{"compound": "ordered WSi₀.₇₅Ge₀.₂₅", "space_group": "C2/m, No. 12", "method": "DFT (r2SCAN)", "computed bandgap [eV]": 0.00}
{"compound": "BaAu₂SiTe₃Se", "space_group": "P1, No. 1", "system": "+0.8% uniaxial strain along [100]", "method": "DFT (r2SCAN)", "lowest zone-center optical phonon frequency (negative if imaginary) [1/cm]": 18.72}
{"compound": "Ag₂CdSiSe₃Te", "space_group": "Cm, No. 8", "system": "+3% biaxial strain in the (100) plane", "method": "vdW-DF-cx", "energy relative to the unstrained structure [meV/atom]": 6.441, "average in-plane stress (tensile positive) [GPa]": 1.283}
{"compound": "Cu₃Si", "space_group": "Pmm2, No. 25", "method": "DFT-PBEsol", "DOS within ~0.2 eV of EF [states/eV per atom]": 0.261, "average Fermi velocity [10⁵ m/s]": 8.941}
{"compound": "Ga3NP2", "space_group": "I-4m2", "system": "-3% uniaxial strain along [001]", "method": "rMGGAC", "computed bandgap [eV]": 1.21}
{"compound": "Co4AlInGaGe", "space_group": "Pmm2", "method": "DFT (r2SCAN)", "average bond length from Ga to its 14 closest atoms [angstrom]": 2.657}
{"compound": "NbTi3Sb2P2", "space_group": "P3m1", "method": "DFT-PBEsol", "remark": "without LO-TO splitting", "highest optical phonon frequency at Γ [1/cm]": 431}
{"compound": "CaIrGaSi", "space_group": "R3m", "method": "DFT-PBEsol", "formation enthalpy [eV atom⁻¹]": -0.64}
{"compound": "Ga₂C", "space_group": "P6₃/mmc, No. 194", "method": "DFT (r2SCAN)", "remark": "without LO-TO splitting", "highest optical phonon frequency at Γ [1/cm]": 542}
{"compound": "AgF", "space_group": "P63/mmc", "system": "+2.4% biaxial strain in the (0001) plane, other dimensions held", "method": "MS-B86bl", "energy relative to the unstrained structure [meV/atom]": 3.482, "average in-plane stress (tensile positive) [GPa]": 1.970}
{"compound": "CsCu2BiCl6", "space_group": "R-3", "system": "-1% uniaxial strain along [0001]", "method": "DFT (r2SCAN)", "energy relative to the unstrained structure [meV/atom]": 0.063, "applied uniaxial stress (σ > 0 for tension) [GPa]": -0.059}
{"compound": "Ru₃Pd₃Ge₂Si", "space_group": "Amm2, No. 38", "method": "MACE-MPA-0 (machine-learned potential)", "remark": "doubtful: it relaxed to a cell whose proportions differ from the given one's by over 8%", "average volume per atom [Å^3/atom]": 14.5}
{"compound": "tetragonal perovskite CsSrCl₃", "method": "DFT (LDA)", "average volume per atom [Å^3/atom]": 32.4}
{"compound": "Sc2HfN2", "space_group": "R-3m", "method": "PET-MAD-S 1.6 (machine-learned potential)", "elastic stiffness c44 [GPa]": 39.47, "VRH Poisson's ratio": 0.254}
{"compound": "TiNb2RuN4", "space_group": "Pmm2", "method": "PET-OMAD-S (machine-learned potential)", "remark": "doubtful: the cell is unstable against strain in DFT", "bulk elastic modulus [GPa]": 263}
{"compound": "Ba₂SrGa₂O₆", "space_group": "C2/m, No. 12", "method": "DFT-PBEsol", "electron effective mass m* [mₑ]": 0.42}